Simulation summary

Calculations on the point defect O$_\text{i}$ in ZrB$_2$ (zirconium diboride) in P6/mmm (lowest-energy site, O referenced to gas-phase O$_2$) with RPBE on rescaled r²SCAN geometries (remark: not checked against measurements) yield a solution energy E$_{sol}$ excluding zero-point energy of 1.78 eV and a heat of solution with the ZPE correction calculated in r2SCAN of 1.86 eV.
Calculations on the point defect La$_\text{Zr}$ in ZrN (zirconium nitride) in Fm$\bar{3}$m with DFT-r2SCAN (remark: not checked against measurements) yield a heat of solution of lanthanum (references: bulk La and bulk Zr) of 2.03 eV.